Calculated properties

When the etch step (*O)2SiCl2 + HCl(g) → (*O)SiCl3 + *OH (HCl breaking the Si-O back bond; once the site has reacted with 1 HCl) on Cl-terminated α-cristobalite SiO2(101) (4.9 Cl nm⁻²) (1.63 nm² surface cell) is calculated with r2SCAN+rVV10, the zero-point correction to the activation barrier (from the adsorbed state) is 0.04 eV, the zero-point correction to the transition-state energy (relative to the separated reactants) is 0.07 eV, the zero-point correction to the adsorption energy before reaction is 0.04 eV and the zero-point correction to the reaction energy (from the separated reactants to the product) is 0.13 eV.
We ran optB88-vdW//rev-vdW-DF2 on the reaction Cu(hfac)(cod)(g) + 3/2 [AlI3]2(g) + 7/2 H2(g) → CuAl2(s) + Al(hfac)I2(g) + cod(g) + 7 HI(g) (cod: 1,5-cyclooctadiene, hfac: hexafluoroacetylacetonate) (remark: this method missed its lab check, putting depositions too far uphill) and found that its electronic reaction energy is 6.05 eV, its reaction free energy with each gas at 1 bar (200 °C) is 3.60 eV, its reaction free energy with each gas at 1 bar (300 °C) is 3.15 eV and its reaction free energy with each gas at 1 bar (400 °C) is 2.70 eV.
We ran r2SCAN with half a core hole on an O atom (of a hydroxyl; neighbours In at 2.13 Å (which has 5 O), In at 2.14 Å (6 O); H at 0.965 Å; 0.96 Å from the defect) at interstitial H (charge +1; as a hydroxyl; nearest metals In at 2.6 Å, In at 2.7 Å, Zn at 3.0 Å, Zn at 3.6 Å and Zn at 3.8 Å) in a-InGaZnO4 (low density, 4.75 g/cc) (remark: such values missed their lab check; a learned potential made the glass) and found that its shift of the onset of the O K-edge absorption (relative to the same atom without the defect) is 1.94 eV and its shift of the centroid of the O K-edge absorption (relative to the same atom without the defect) is 1.41 eV.
We ran r2SCAN+rVV10//rev-vdW-DF2 on SiH3N(CH3)2(ads) → N(CH3)2(ads) + SiH3(ads) on Si-terminated TiSi2(111) (C54 phase) precovered with 8.8×10¹⁴ Br atoms/cm² (surface cell area 1.36 nm²) (remark: the same calculation in rev-vdW-DF2 missed its lab check on clean surfaces' barriers; the layer has a lower arrangement that the search missed; the surface itself rearranges; the layer rearranges into a higher form than its reference, and a lower one may exist; the search may have missed a lower arrangement of the layer; may include a further rebuilding of the surface; the layer is metastable; only an estimate, as no saddle converged; it binds differently on the clean surface; the clean surface's value is doubtful) and found that its energy of the transition state less that on the clean surface, both relative to the gas is 2.36 eV.
We ran RPBE on rescaled rev-vdW-DF2 geometries on inward diffusion of N at the Al-terminated RuAl(100) surface (the most weakly bound atom of an adsorbed layer of 5.6 N atoms/nm² (4 per cell), with the others left on the surface, from its most stable site up to 2.15 Å deep to that 2.15 to 4.3 Å deep) (remark: not checked against measurements; metastable, as a structure with another adatom moved lies lower; a lower minimum on the outer side makes the barrier from there higher; not the effective barrier, as the route passes a lower minimum that would trap the atom) and found that its energy of the saddle point relative to the starting site (without zero-point energy) is 1.34 eV.
When an extra La atom in amorphous Si4O5N2 (charge +1, mean over cells' lowest sites) is calculated with r²SCAN (remark: this method missed its lab check; a learned potential made the glass), the distance from La to its nearest atom is 2.18 Å.
We ran r2SCAN+rVV10 on the ligand transfer F* + BCl3 → Cl* + BFCl2, which hands Cl to a top Mg atom (originally bonded to 5 F; already with 1 Cl in place of as many F) on MgF2(110) (1.58 nm² cell) and found that its Cl-Mg distance at the transition state (a bond that the reaction forms) is 2.62 Å, its B-F distance at the transition state (a bond that the reaction forms) is 1.39 Å, its B-Cl distance at the transition state (a bond that the reaction breaks) is 2.56 Å, its F-Mg distance at the transition state (a bond that the reaction breaks, shorter of two) is 2.21 Å, its F-Mg distance at the transition state (a bond that the reaction breaks, longer of two) is 3.09 Å and its lower bound on the transition state's imaginary frequency is 98 cm-1.
We ran HSE on O_i near the HfO2/SiO2/Si0.5Ge0.5(001) interface (Si0.5Ge0.5 strained to Si) (0.1 Å deep in a-SiO2 from interface 1 (top (001) surface of Si0.5Ge0.5), bonded to 2 Si at q = 0, to 2 Si at q = -2) (remark: one site in one model; the defect moves or rebonds away from this site) and found that its net spin moment (charge state -1) is 1 μB, its length of the O atom's shortest bond, to Si (charge state -1) is 1.627 Å, its intrinsic atomic orbital (IAO) charge of the O atom (charge state -1) is -0.90 e and its largest Hirshfeld spin of one atom, on Ge (charge state -1) is 0.20 μB.
When aqueous [WCl2(OH)3(H2O)]⁻ (octahedral, triplet) is calculated with ωB97M-V/SMD//B3LYP-D4 with 12 explicit outer waters, the total intrinsic atomic orbital charge on the outer waters is -0.19 e.
When acac dissociation from adsorbed Al(C2H5)(acac) on Al-terminated Ni2Al3(10-11) (acac: acetylacetonate) is calculated with harmonic transition-state theory on RPBE//rev-vdW-DF2, the log10 of the forward rate constant in s⁻¹ (200 °C) is 0.9, the log10 of the forward rate constant in s⁻¹ (300 °C) is 3.1, the log10 of the forward rate constant in s⁻¹ (400 °C) is 4.6 and the log10 of the backward rate constant in s⁻¹ (300 °C, per site at unit coverages) is 3.8.
When a regular Si-Si bond near the interface of SiO2 on relaxed Si0.25Ge0.75(001) (0.7 Å into the Si0.25Ge0.75 from interface 2, total charge 0, reaction: Si-Si + H2O → Si-OH + H-Si) is calculated with r²SCAN (remark: one path at one site in one model; the bonds that change differ from those named; the reactants have a lower arrangement; only H's modes are counted; not checked against measurements), the zero-point correction to the forward barrier (with hydrogen) is -0.178 eV, the zero-point correction to the forward barrier (with deuterium) is -0.126 eV, the zero-point correction to the reverse barrier (with hydrogen) is -0.064 eV, the zero-point correction to the reverse barrier (with deuterium) is -0.045 eV, the zero-point correction to the reaction energy (with hydrogen) is -0.114 eV and the zero-point correction to the reaction energy (with deuterium) is -0.081 eV.
We ran HSE06 ΔSCF on r2SCAN geometries on Nb on Hf's site next to a vacancy of Hf in monoclinic HfO2 (space group P21/c) (charge -3, atom: Nb with 7 O at 1.81 to 2.40 Å, part of the defect) (remark: such values missed their lab check, which had only other elements) and found that its core-level Nb 3d binding-energy shift (relative to Nb on Hf's site at charge +1) is -1.34 eV.
We ran r²SCAN on the vacancy–H complex (V_S–H_i) in zincblende ZnS (in the q = -1 charge state) (remark: the vacancy's electrons may be shared out unevenly) and found that its Bader charge of Zn (mean over 2 atoms 1.9 Å from the defect's centre) is 0.92 e, its Bader charge of Zn (mean over 2 atoms 2.4 Å from the defect's centre) is 0.52 e, its Bader charge of S (mean over 3 atoms 3.4 Å from the defect's centre) is -0.94 e, its Bader charge of S (one atom 3.5 Å from the defect's centre) is -0.94 e, its Bader charge of S (mean over 2 atoms 3.6 Å from the defect's centre) is -0.94 e and its Bader charge of S (mean over 2 atoms 3.7 Å from the defect's centre) is -0.94 e.
When orthorhombic Pmc2₁ MgZnO2 with Al at 2.6×10²¹ cm⁻³ on 12.5% of Mg sites (ordered alloy, neutral dopants in a periodic supercell, undoped r2SCAN lattice parameters, without SOC) is calculated with HSE06 on r2SCAN geometries (remark: this method missed its lab check), the optical effective mass along a (undoped host with as many electrons in rigid bands) is 0.567 m_e, the optical effective mass along b (undoped host with as many electrons in rigid bands) is 0.584 m_e and the optical effective mass along c (undoped host with as many electrons in rigid bands) is 0.574 m_e.
When CH3CH2I* dissociation to C2H5* + I* on CO/Ru(0001) with 9.8 CO species/nm² (surface cell area 1.02 nm²) is calculated with harmonic transition-state theory on r2SCAN+rVV10//rev-vdW-DF2 (remark: the same calculation in rev-vdW-DF2 missed its lab check on clean surfaces' barriers), the log10 of the forward rate constant in s⁻¹ (200 °C) is 6.4, the log10 of the forward rate constant in s⁻¹ (300 °C) is 7.5, the log10 of the forward rate constant in s⁻¹ (400 °C) is 8.2 and the log10 of the backward rate constant in s⁻¹ (300 °C, per site at unit coverages) is 0.2.
When the reaction SiH2I2* → SiHI2* + H* on Si-terminated tetragonal MoSi2(112) precovered with 4.0 PF3 per nm² (surface cell area 1.24 nm²) is calculated with optB88-vdW//rev-vdW-DF2 (remark: the same calculation in rev-vdW-DF2 missed its lab check on clean surfaces' barriers; the surface itself rearranges; the layer rearranges into a lower form than its reference; an adsorbed state may be short-lived; the layer has a lower arrangement that the search missed; the search may have missed a lower arrangement of the layer; only an estimate, as no saddle converged), the reverse activation barrier from the separately adsorbed products is 2.37 eV.
When the N–Zr complex (N_O–Zr_Al) in alpha-Al2O3 (charge +1, spin 1/2, about C1 symmetry, nucleus: Al with 5 O at 1.86 to 2.00 Å and 1 N at 1.91 Å, 1.91 Å from the atom with the most spin) is calculated with DD-PBE0 on HSE06 geometries (remark: the isotropic part lacks core polarization), the isotropic ²⁷Al hyperfine coupling a is -21.1 MHz and the axial ²⁷Al hyperfine coupling b (A∥ = a + 2b) is 1.24 MHz.
When an In atom (with a share of the trapped electrons; neighbours O at 2.11, 2.20, 2.24 and 2.33 Å; nearest metal In at 2.66 Å; 3.5 Å from the defect) at interstitial H (charge -1; as a hydroxyl; nearest metals Ga at 2.3 Å, Ga at 2.6 Å, In at 2.6 Å, Ga at 2.6 Å and In at 2.7 Å) in amorphous In-Ga mixed oxide with a molar In-to-Ga ratio of 1:1 is calculated with r²SCAN (remark: a learned potential made the glass; metals trap two of the electrons, and in HSE06 such forms are almost never as stable as charge +1; includes a lasting rearrangement of the glass), the gain of s electrons in the atom's sphere (relative to the same atom without the defect) is 0.15.
When CHCHCCHCC* dissociation into CCHCC* and C2H2* on Ir(100) is calculated with optB88-vdW//rev-vdW-DF2 (remark: not checked against measurements), the reaction energy (each species adsorbed separately) is 0.06 eV.
We ran HSE06 (partly with r2SCAN force constants) + T-matrix and Boltzmann transport on a Na-on-Ga substitution in wurtzite GaN (orientation-averaged, defect charge +1, spin moment 3 μ_B, neglecting scattering by free electrons and holes) (remark: the same calculation in r2SCAN missed its lab check on dopants that give free carriers; the defect's scattering is probably a little low; leaves out scattering by the defect's spin or reorientation; the change in the bonds probably reaches beyond the atoms calculated; rough, as it's largely extrapolated to long waves; from a small supercell, whose images affect the defect strongly) and found that its lattice thermal conductivity at 300 K (1e21 defects/cm³) is 25.4 W/(m K).
When an O atom (of a hydroxyl; neighbours In at 2.17 Å (which has 6 O), In at 2.21 Å (5 O), In at 2.38 Å (6 O); H at 0.971 Å; 0.97 Å from the defect) at interstitial H (charge +1; as a hydroxyl; nearest metals In at 2.7 Å, In at 2.7 Å, In at 2.7 Å, In at 3.2 Å and In at 3.8 Å) in amorphous form of In2O3 is calculated with HSE06 on r2SCAN geometries (remark: such values missed their lab check; a learned potential made the glass; the structure isn't a minimum in HSE06), the quadrupole coupling C_Q of ¹⁷O is -6.18 MHz and the field-gradient asymmetry η is 0.46.
We ran ωB97M-V/C-PCM//B3LYP-D4 on Al–As oxidation by H2O2(aq) in AlAs modeled as the AlCl2(H2O)-AsH2 cluster (microsolvated by 3 additional H2O, etchant at 1 M, multistep oxidative route, not the lowest identified) (remark: this method missed its lab check; the metal has fewer neighbors than in many solids, so may react far more easily than its film; the metal may hold too few waters; ωB97M-V's barriers on metals are below measured ones) and found that its Gibbs energy barrier at 25 °C (largest rise from the reactants or any minimum reached first) is 40.9 kJ/mol.
We ran rev-vdW-DF2 on Al(CH3)2Cl adsorbed on Al/Rh-terminated RhAl(110) precovered with 11.9 F per nm² (1.01 nm² cell) (remark: the surface itself rearranges; the layer rearranges into a higher form than its reference, and a lower one may exist; an adsorbed state may be short-lived; it may split as it lands; the layer has a lower arrangement that the search missed; may include a further rebuilding of the surface) and found that its net Bader charge on the adsorbate is 0.74 e, its work function change on adsorption is -0.46 eV and its highest harmonic wavenumber of the adsorbate is 3020 cm-1.
When a Zn atom (bonded to 5 O; 3.67 Å from the defect) at an O vacancy (charge +2; the missing O was bonded to 2 In, 1 Ga and 1 Zn; nearest metals Zn at 2.0 Å, Ga at 2.5 Å, In at 2.6 Å, In at 2.7 Å and Ga at 2.8 Å) in a-InGaZnO (In:Ga:Zn = 2:1:2) is calculated with r²SCAN (remark: such values missed their lab check; a learned potential made the glass), the quadrupole coupling C_Q of ⁶⁷Zn is 21.8 MHz and the field-gradient asymmetry η is 0.48.